First-principles data

crystal, symmetry, theory, remark, result
I4/mmm In(101) on P-3m1 HfTe2(0001), -, r2SCAN+rVV10, -, interfacial work of separation 0.461 J/m²; shortest distance across the interface 3.24 Å; Φ(In) − Φ(HfTe₂) -0.848 eV
RbOs₂O₆, "Fd-3m, #227", DFT (LDA), -, spin-fluctuation repulsion parameter μₛ 0.18
Na(110) (Im-3m) grown on RuIn₃(101) (P4₂/mnm), -, r2SCAN+rVV10, this method failed a lab check: work of separation, interfacial work of separation 1.31 J/m²
NdSe(100) (Fm-3m) contact to PbTiO₃(100) (Pm-3m), -, r2SCAN+rVV10 with HSE06 band edges, this method failed a lab check: a barrier's change between two metals on one substrate; 4f levels left out, electron injection barrier -0.0390 eV; hole injection barrier 2.75 eV
CdTe(110) (F-43m)/Cu₂S(100) (P4₃2₁2) heterointerface, -, r2SCAN+rVV10 with HSE06 band edges, -, barrier height for holes going from CdTe to Cu₂S 0.237 eV; barrier height for electrons going from Cu₂S to CdTe 0.211 eV
MgO(100) (Fm-3m)/Ba₂In₂O₅(100) (Ima2) heterointerface, -, r2SCAN+rVV10 with HSE06 band edges, -, barrier height for holes going from MgO to Ba₂In₂O₅ -2.48 eV; barrier height for electrons going from Ba₂In₂O₅ to MgO 2.04 eV
ZrO₂(111) (Fm-3m) grown on Li₂O(111) (Fm-3m), -, r2SCAN+rVV10, -, interfacial work of separation 0.665 J/m²; shortest distance across the interface 1.94 Å; potential step due to the interface dipole 2.68 eV
Na(100) (Im-3m) grown on BPO₄(100) (I-4), -, r2SCAN+rVV10, this method failed a lab check: work of separation, interfacial work of separation 0.492 J/m²
IrPd₂, "Cmcm, #63", r2SCAN+rVV10, -, "W_adh with MgO(001) (DFT, r²SCAN+rVV10) 1.03 J/m²; interfacial energy with MgO(001) (r2SCAN+rVV10) 2.67 J/m²; wetting ratio W_ad/2γ with MgO(001) (r²SCAN+rVV10) 0.21"
Ga(001) (Cmce) contact to Na₃P(0001) (P6₃/mmc), -, r2SCAN+rVV10 with HSE06 band edges, this method failed a lab check: a barrier's change between two metals on one substrate, electron injection barrier 0.256 eV; hole injection barrier 0.901 eV
YAlO₃(100) (Pnma) grown on LaSb₅O₁₂(10-14) (R-3m), -, r2SCAN+rVV10, -, shortest distance across the interface 1.99 Å
Al0.125Ga0.875As/GaAs0.1875P0.8125 on GaAs(001), -, HSE06+SOC, -, barrier height for electrons going from Al₀.₁₂₅Ga₀.₈₇₅As to GaAs₀.₁₈₇₅P₀.₈₁₂₅ 0.0501 eV; barrier height for holes going from Al₀.₁₂₅Ga₀.₈₇₅As to GaAs₀.₁₈₇₅P₀.₈₁₂₅ 0.144 eV; computed bandgap of Al₀.₁₂₅Ga₀.₈₇₅As 1.44 eV; computed bandgap of GaAs₀.₁₈₇₅P₀.₈₁₂₅ 1.63 eV
Pm-3m Sc3InN(111) on P-3m1 ZrS2(0001), -, r2SCAN+rVV10, this method failed a lab check: work of separation, interfacial work of separation 1.87 J/m²
monolayer LaOCl stacked on monolayer PbFI, -, r2SCAN+rVV10 with HSE06 band edges, this method failed a lab check: barrier for holes, barrier height for holes going from PbFI to LaOCl 1.07 eV
hexagonal zirconium monoxide, "P-62m, #189", DFT-r2SCAN, -, energy liberated by reaction with solid Al 0.71 eV per Al atom; first-step mass gain due to Al uptake 25.2 %
GeO₂(110) (P4₂/mnm) grown on Ga₂O₃(100) (C2/m), -, r2SCAN+rVV10, -, interfacial work of separation 0.633 J/m²; shortest distance across the interface 2.09 Å; potential step due to the interface dipole -0.991 eV